DFT results

| crystal | system | method | remark | initial-state Ga 1s core-level binding energy shift relative to the Ga average in the defect-free film [eV] | defect-induced initial-state shift in the Ga 1s binding energy of the same atom [eV] |
|---|---|---|---|---|---|
| amorphous Ga-Zn oxide (Ga:Zn = 5:1) | Ga atom (bonded to 4 O; 2.39 Å from the defect) at an O vacancy holding two H (charge +2; as one H on metal and a hydroxyl; the missing O was bonded to 2 Ga and 1 Zn; nearest metals Ga at 1.8 Å, Ga at 2.1 Å, Zn at 2.5 Å, Ga at 2.9 Å and Ga at 3.1 Å) | DFT (r2SCAN) | not checked against measurements; a learned potential made the glass; without the cell's charged background, about 0.2 eV higher per unit of positive charge; with the core hole its sign may differ | 0.73 | 0.48 |
| amorphous Ga2O3 | Ga atom (with a share of the trapped electrons; neighbours O at 1.87, 1.89 and 1.96 Å; nearest metal Ga at 2.49 Å; 1.41 Å from the defect) at an O vacancy (charge 0; the missing O was bonded to 2 Ga; nearest metals Ga at 1.4 Å, Ga at 1.6 Å, Ga at 2.7 Å, Ga at 3.6 Å and Ga at 3.6 Å) | DFT (r2SCAN) | not checked against measurements; a learned potential made the glass; with the core hole its sign may differ | 0.29 | 0.42 |
| amorphous phase of In-Ga-Zn-O with 1:4:1 cation stoichiometry | Ga atom (bonded to 6 O; 3.82 Å from the defect) at an O vacancy holding two H (charge +2; as one H on metal and a hydroxyl; the missing O was bonded to 1 In, 1 Ga and 1 Zn; nearest metals Ga at 2.0 Å, In at 2.2 Å, Zn at 2.2 Å, Ga at 3.2 Å and Ga at 3.8 Å) | DFT (r2SCAN) | not checked against measurements; a learned potential made the glass; without the cell's charged background, about 0.2 eV higher per unit of positive charge; with the core hole its sign may differ | 0.43 | 0.11 |
| amorphous Ga-Zn-O with Ga:Zn = 2:1 | Ga atom (bonded to 4 O; 3.63 Å from the defect) at an O vacancy (charge 0; the missing O was bonded to 2 Ga and 1 Zn; nearest metals Ga at 1.4 Å, Ga at 1.7 Å, Zn at 2.3 Å, Ga at 3.1 Å and Ga at 3.1 Å) | DFT (r2SCAN) | not checked against measurements; a learned potential made the glass; with the core hole its sign may differ | -0.32 | 0.19 |